RPBE predicts that Ni$_6$WTi(0001) (space group P$\bar{6}$m2) has an adsorption energy of atomic hydrogen at the GGA-RPBE level of -0.61 eV.

RPBE predicts that ScBa$_3$Sb$_3$(001) (space group P2$_1$/c) has an adsorption energy of atomic hydrogen at the GGA-RPBE level of 0.61 eV, a ΔE$_{ads}$(OH) at the RPBE level of -0.86 eV and a RPBE adsorption energy of H relative to that of OH of 1.47 eV.